Computed values

monoclinic Ti₄Ta₃VC₈ [C2/m] was studied in r²SCAN, where its smallest first-neighbour distance of tantalum equals 2.195 angstrom and its longest Ta bond length in the first coordination shell equals 2.198 angstrom.
TaSiC2 [Pm] was studied in r²SCAN, where its smallest first-neighbour distance of tantalum equals 2.015 angstrom and its longest Ta bond length in the first coordination shell equals 2.178 angstrom.
Within r²SCAN, B-tantalum(V) oxide is found to have a smallest first-neighbour distance of tantalum of 1.843 angstrom and a longest Ta bond length in the first coordination shell of 2.154 angstrom.
Ta2Nb3As5 [C2/m] was studied in r²SCAN, where its smallest first-neighbour distance of tantalum equals 2.569 angstrom and its longest Ta bond length in the first coordination shell equals 2.955 angstrom.
Within GGA-PBE, monoclinic TaNbO₅ [Pm] is found to have a smallest first-neighbour distance of tantalum of 1.941 angstrom and a longest Ta bond length in the first coordination shell of 2.186 angstrom.
TaNbC2 [C2/m] was studied in r²SCAN, where its smallest first-neighbour distance of tantalum equals 2.223 angstrom and its longest Ta bond length in the first coordination shell equals 2.235 angstrom.
Within GGA-PBEsol, M'-type yttrium orthotantalate is found to have a smallest first-neighbour distance of tantalum of 1.876 angstrom and a longest Ta bond length in the first coordination shell of 2.194 angstrom.
Within GGA-PBEsol, monoclinic LaYTa₂O₈ [C2] is found to have a smallest first-neighbour distance of tantalum of 1.867 angstrom and a longest Ta bond length in the first coordination shell of 1.958 angstrom.